Simulation summary

According to vdW-DF2, potassium thallium indium fluoride (KTlInF7) (Amm2, orthorhombic) (remark: doubtful: it includes the strain energy of another functional's geometry) has an enthalpy of mixing ΔH_mix from the Cmmm end members KTl2F7 and KIn2F7 of 5.217 meV atom⁻¹.